First-principles data

Task: estimate the DFT-LDA result for neutral $\mathrm{V_{In}}$ (site 5 of 7) in GaIn$_{7}$Se$_{7}$S (Pm) (32-atom cell, from the pure elements).
Answer: E$_{form}$ 2.52 eV

Task: estimate the hybrid DFT (HSE06) result for neutral $\mathrm{V_{Au}}$ (site 1 of 3) in In$_{3}$Au$_{4}$Ba$_{2}$Sb (P-4m2) (30-atom cell, from the pure elements) (remark: doubtful: it includes the strain energy of another functional's geometry).
Answer: E$_{form}$ 0.65 eV

Q: What does DFT (r2SCAN) give for a neutral Zn vacancy in SrCa2ZnN (P4/mmm) (30-atom cell, from the pure elements)?
A: The E$_{form}$ is 0.45 eV.

Task: estimate the PET-OMAD-S (machine-learned potential) result for neutral $\mathrm{V_{Sn}}$ in SnPd$_{2}$Sc$_{2}$ (R-3m) (35-atom cell, from the pure elements).
Answer: E$_{form}$ 3.04 eV

Task: estimate the DFT (PBEsol) result for neutral $\mathrm{V_{Ni}}$ (14-fold site) in Al$_{5}$Ni$_{2}$CoRu$_{2}$ (P4mm) (40-atom cell, from the pure elements).
Answer: E$_{form}$ 1.59 eV

Q: What does r²SCAN+rVV10 give for neutral $\mathrm{V_{Ga}}$ (site 2 of 4) in Ga$_{4}$In$_{4}$As$_{3}$Sb$_{5}$ (P1) (32-atom cell, from the pure elements) (remark: doubtful)?
A: The E$_{form}$ is 2.51 eV.

Task: estimate the DFT (r2SCAN) result for a neutral As-on-Ga antisite (site 2 of 3) in In4Ga3PAs6 (P1) (28-atom cell, from the pure elements).
Answer: E$_{form}$ 2.29 eV

Q: What does BEEF-vdW give for neutral $\mathrm{Cd_{i}}$ in Zn$_{5}$CdMg$_{2}$O$_{8}$ (R3m) (48-atom cell, from the pure elements) (remark: doubtful: it includes the strain energy of another functional's geometry)?
A: The E$_{form}$ is 4.24 eV.